Simulation summary

According to r2SCAN+D3(BJ)-ATM, Al1 V2 [No. 63] has a volume of 13.7 Å³/atom. According to vdW-DF2, C$_{12}$H$_4$I$_4$Te$_2$S$_4$ [No. 2] (remark: doubtful) has a mean electron effective mass of 0.72 m_e.